Computed values

* LaCeCu₂Bi₂Sb₂ [P4mm, no. 99]: r2SCAN+rVV10 ρ × λ (worst axis) 60.1 ×10⁻¹⁶ Ω m²
* ordered Cd₀.₅Zn₀.₅GeP₂ [I-4, no. 82]: r2SCAN slope of Eg versus pressure 33.0 meV/GPa, calculated derivative of the band gap with respect to ln V -2.60 eV, calculated dE_g^dir/d ln V -5.62 eV, bulk modulus B 78.7 GPa
* ordered W₀.₅Mo₀.₅Se₁.₅S₀.₅ [P-6m2, no. 187]: r2SCAN+rVV10 incompressibility 53 GPa
* Sr₂MgP₂ [Cmc2₁, no. 36]: r2SCAN+rVV10 electric field gradient (EFG) Vzz at magnesium nuclei -0.92 ×10²¹ V/m², asymmetry parameter η of the Mg EFG tensor 0.85, size of the Mg NMR quadrupolar coupling CQ 4.44 MHz, position of the highest-frequency peak in the magnesium NQR spectrum 1.20 MHz
* C₁₅H₉NO₆ [P-1, no. 2]: r2SCAN+rVV10 volume per atom 9.5 Å^3/atom
* LiMnO₄·3H₂O [P6₃mc, no. 186]: r2SCAN+SOC band gap Eg including spin-orbit coupling (r2SCAN) 2.38 eV
* Tl2HfSi2O7 [P21/m]: r2SCAN electron DOS effective mass 2.1 m₀, effective density of states in the conduction band at 300 K 7.5e+19 cm^-3, energy difference between the first and second conduction bands 0.00 eV, effective mass of a hole (m*h) 2.0 m₀, hole density-of-states effective mass 5.4 m₀, 300 K effective density of valence-band states NV 3.2e+20 cm^-3
* SrCa₂Pd₆PtB₂ [R-3m, no. 166]: r2SCAN calculated energy gap 0.00 eV